First-principles data

SnRh$_{3}$ (P6$_{3}$/mmc) by DFT (r2SCAN) => V/N 15 Å^3/atom